Computed values

When gaseous Fe(dmap)2 (dmap: 1-dimethylamino-2-propoxo) is calculated with r2SCAN-D4//PBE0-D3(BJ) (remark: a ground state's spin is unsure), the E(triplet) − E(quintet) is 5.3 kJ/mol and the energy of the broken-symmetry singlet relative to the quintet is 42.5 kJ/mol.